First-principles data

amorphous InGaZnO4 of low density (5.53 g/cm³), Zn atom (bonded to 5 O; to 4 O without the defect; 2.41 Å from the defect) at interstitial H (charge -1; as a hydroxyl; nearest metals Zn at 2.4 Å, Ga at 2.5 Å, In at 2.5 Å, In at 2.8 Å and Ga at 3.2 Å); r²SCAN (remark: not checked against measurements; a learned potential made the glass; metals trap two of the electrons, and in HSE06 such forms are almost never as stable as charge +1; includes a lasting rearrangement of the glass; without the cell's charged background, about 0.2 eV higher per unit of positive charge; with the core hole its sign may differ); initial-state Zn 1s binding energy relative to the average for zinc in the defect-free film -0.51 eV; Zn 1s binding energy shift in the initial-state approximation, relative to the same atom without the defect -0.46 eV
amorphous In-Ga-Zn-O (In:Ga:Zn = 1:1:4), Zn atom (neighbours O at 1.91, 1.96 and 2.02 Å; H at 1.65 Å; nearest metal Zn at 3.01 Å; 1.65 Å from the defect) at an O vacancy holding two H (charge 0; as two H on metals; the missing O was bonded to 4 Zn; nearest metals Zn at 1.9 Å, Zn at 2.0 Å, Zn at 2.1 Å, Zn at 2.1 Å and Zn at 3.7 Å); r²SCAN (remark: not checked against measurements; a learned potential made the glass; includes a lasting rearrangement of the glass; with the core hole its sign may differ); initial-state Zn 1s binding energy relative to the average for zinc in the defect-free film 0.13 eV; Zn 1s binding energy shift in the initial-state approximation, relative to the same atom without the defect 0.30 eV
amorphous In-Ga-Zn oxide (In:Ga:Zn = 2:1:1), Zn atom (bonded to 4 O; 2.37 Å from the defect) at an O vacancy holding two H (charge +2; as one H on metal and a hydroxyl; the missing O was bonded to 3 In and 1 Zn; nearest metals Zn at 1.8 Å, In at 2.1 Å, In at 2.4 Å, In at 2.4 Å and Ga at 3.8 Å); r²SCAN (remark: not checked against measurements; a learned potential made the glass; without the cell's charged background, about 0.2 eV higher per unit of positive charge; with the core hole its sign may differ); initial-state Zn 1s binding energy relative to the average for zinc in the defect-free film 0.14 eV; Zn 1s binding energy shift in the initial-state approximation, relative to the same atom without the defect 0.38 eV